First-principles data

With r²SCAN+rVV10, we obtain for Al₂₁.₉Hf₁₁.₃Ta₃.₃O₆₃.₆ glass (remark: a learned potential made the glass) an average Born effective charge of Al of 2.94 e, an average Born effective charge of Hf of 4.71 e, an average Born effective charge of O of -2.12 e and an average Born effective charge of Ta of 5.25 e.
With r²SCAN+rVV10, we obtain for amorphous Ge46Si17Se27Te10 (remark: a learned potential made the glass; this method failed its lab check; its conductivities tend to be low) a harmonic (Allen-Feldman) thermal conductivity at 600 K of 0.214 W/m-K.